At the r²SCAN+U+rVV10 level, MoF$_{5}$ [C2/m] shows a mean on site force constant (Mo) of 765 N/m and a mean on site force constant (F) of 176 N/m.
At the r²SCAN+rVV10 level, ordered MgTe$_{0.25}$Se$_{0.75}$ [R3m] shows a mean on site force constant (Mg) of 93 N/m, a mean on site force constant (Te) of 112 N/m and a mean on site force constant (Se) of 106 N/m.
According to r²SCAN, CsCuC2 [P42/mmc] has a mean on site force constant (Cs) of 24 N/m, a mean on site force constant (Cu) of 197 N/m and a mean on site force constant (C) of 550 N/m.
According to r²SCAN, BiTiNbO$_{6}$ [P1] has a mean on site force constant (Bi) of 167 N/m, a mean on site force constant (Ti) of 361 N/m, a mean on site force constant (Nb) of 519 N/m and a mean on site force constant (O) of 199 N/m.
At the r²SCAN+rVV10 level, BaSr$_{5}$S$_{6}$ [C2/m] shows a mean on site force constant (Ba) of 94 N/m, a mean on site force constant (Sr) of 82 N/m and a mean on site force constant (S) of 78 N/m.
According to r²SCAN+U, CoCrF$_{6}$ [P$\bar{1}$] has a mean on site force constant (Co) of 327 N/m, a mean on site force constant (Cr) of 422 N/m and a mean on site force constant (F) of 138 N/m.
According to r²SCAN, BiScIrO$_{6}$ [P$\bar{3}$1c] has a mean on site force constant (Bi) of 114 N/m, a mean on site force constant (Sc) of 216 N/m, a mean on site force constant (Ir) of 689 N/m and a mean on site force constant (O) of 183 N/m.
At the r²SCAN+U level, Li$_{2}$CrVO$_{4}$ [C2/m] shows a mean on site force constant (Li) of 49 N/m, a mean on site force constant (Cr) of 368 N/m, a mean on site force constant (V) of 329 N/m and a mean on site force constant (O) of 206 N/m.
At the r²SCAN level, SrSc$_{2}$O$_{4}$ [Cmcm] shows a mean on site force constant (Sr) of 156 N/m, a mean on site force constant (Sc) of 246 N/m and a mean on site force constant (O) of 164 N/m.
According to r²SCAN, Sc$_{3}$Te$_{2}$S$_{2}$ [C2/m] has a mean on site force constant (Sc) of 99 N/m, a mean on site force constant (Te) of 108 N/m and a mean on site force constant (S) of 114 N/m.
According to r²SCAN, ordered Hf$_{0.875}$Zr$_{0.125}$O$_{2}$ [P$\bar{1}$] has a mean on site force constant (Hf) of 378 N/m, a mean on site force constant (Zr) of 371 N/m and a mean on site force constant (O) of 229 N/m.
According to r²SCAN, LiSrAs [Pnma] has a mean on site force constant (Li) of 40 N/m, a mean on site force constant (Sr) of 72 N/m and a mean on site force constant (As) of 76 N/m.
According to r²SCAN+rVV10, Cu$_{2}$MnSiTe$_{4}$ [I$\bar{4}$2m] has a mean on site force constant (Cu) of 72 N/m, a mean on site force constant (Mn) of 88 N/m, a mean on site force constant (Si) of 171 N/m and a mean on site force constant (Te) of 131 N/m.
According to r²SCAN, SrMg$_{2}$Ga$_{2}$N$_{4}$ [Cm] has a mean on site force constant (Sr) of 93 N/m, a mean on site force constant (Mg) of 200 N/m, a mean on site force constant (Ga) of 262 N/m and a mean on site force constant (N) of 222 N/m.
According to r²SCAN, CaO [P63/mmc] has a mean on site force constant (Ca) of 152 N/m and a mean on site force constant (O) of 121 N/m.
At the r²SCAN level, chalcopyrite AgGaS$_{2}$ shows a mean on site force constant (Ag) of 46 N/m, a mean on site force constant (Ga) of 177 N/m and a mean on site force constant (S) of 148 N/m.
At the r²SCAN+rVV10 level, ZrTe4 [P4/mcc] shows a mean on site force constant (Zr) of 156 N/m and a mean on site force constant (Te) of 92 N/m.
At the r²SCAN+rVV10 level, CsHg$_{5}$Cl$_{11}$ [C2/m] shows a mean on site force constant (Cs) of 34 N/m, a mean on site force constant (Hg) of 137 N/m and a mean on site force constant (Cl) of 74 N/m.
According to r²SCAN, layered perovskite K$_{2}$MgF$_{4}$ has a mean on site force constant (K) of 49 N/m, a mean on site force constant (Mg) of 209 N/m and a mean on site force constant (F) of 89 N/m.
At the r²SCAN level, CaPtSn [Pnma] shows a mean on site force constant (Ca) of 68 N/m, a mean on site force constant (Pt) of 101 N/m and a mean on site force constant (Sn) of 130 N/m.
At the r²SCAN+U level, kotoite-type Ni$_{3}$(BO$_{3}$)$_{2}$ shows a mean on site force constant (Ni) of 201 N/m, a mean on site force constant (B) of 589 N/m and a mean on site force constant (O) of 331 N/m.
At the r²SCAN+rVV10 level, PtGe$_{2}$Te$_{2}$S$_{2}$ [C2/m] shows a mean on site force constant (Pt) of 252 N/m, a mean on site force constant (Ge) of 164 N/m, a mean on site force constant (Te) of 154 N/m and a mean on site force constant (S) of 100 N/m.
According to r²SCAN+U, MnO6Ti2Zn [R3, #146] has a mean on site force constant (Zn) of 123 N/m, a mean on site force constant (Mn) of 145 N/m, a mean on site force constant (Ti) of 368 N/m and a mean on site force constant (O) of 201 N/m.
According to r²SCAN+rVV10, Sn(SO4)2·2H2O [P21/c] has a mean on site force constant (Sn) of 458 N/m, a mean on site force constant (H) of 213 N/m, a mean on site force constant (S) of 1239 N/m and a mean on site force constant (O) of 410 N/m.
At the r²SCAN level, BaC2 [C2/c] shows a mean on site force constant (Ba) of 73 N/m and a mean on site force constant (C) of 449 N/m.
According to r²SCAN, Gd$_{3}$RuO$_{7}$ [Cmc2$_{1}$] has a mean on site force constant (Gd) of 201 N/m, a mean on site force constant (Ru) of 547 N/m and a mean on site force constant (O) of 179 N/m.
According to r²SCAN, SrAlON [Pca2$_{1}$] has a mean on site force constant (Sr) of 116 N/m, a mean on site force constant (Al) of 373 N/m, a mean on site force constant (O) of 136 N/m and a mean on site force constant (N) of 316 N/m.
According to r²SCAN, Ba$_{2}$Mn$_{2}$OSe$_{2}$F$_{2}$ [I4/mmm] has a mean on site force constant (Ba) of 101 N/m, a mean on site force constant (Mn) of 78 N/m, a mean on site force constant (O) of 98 N/m, a mean on site force constant (Se) of 79 N/m and a mean on site force constant (F) of 63 N/m.
According to r²SCAN, AgCd$_{2}$GaS$_{4}$ [I$\bar{4}$2m] has a mean on site force constant (Ag) of 42 N/m, a mean on site force constant (Cd) of 95 N/m, a mean on site force constant (Ga) of 178 N/m and a mean on site force constant (S) of 137 N/m.
According to r²SCAN, ZnP$_{2}$S$_{6}$ [C2/c] has a mean on site force constant (Zn) of 95 N/m, a mean on site force constant (P) of 348 N/m and a mean on site force constant (S) of 160 N/m.
At the r²SCAN level, TlTaWO6 [Ima2] shows a mean on site force constant (Tl) of 19 N/m, a mean on site force constant (Ta) of 465 N/m, a mean on site force constant (W) of 720 N/m and a mean on site force constant (O) of 243 N/m.
At the r²SCAN level, Ru2TiGe [Fm-3m] shows a mean on site force constant (Ru) of 236 N/m, a mean on site force constant (Ti) of 198 N/m and a mean on site force constant (Ge) of 166 N/m.